crystal, space group, functional, mean Sc-site bond distance (CN = 4) [angstrom]
ScAl3O6, Pm, DFT (PBEsol), 1.955
Sc2AlN3, Cm, DFT (PBEsol), 2.105
ScAl2N3, Cm, DFT (PBE), 2.079
Sc2Al3B3N8, Pm, r2SCAN meta-GGA, 2.066
YScGa4N6, Cm, DFT (PBE), 2.124
ordered Sc0.75Al0.25N, Pm, r2SCAN meta-GGA, 2.131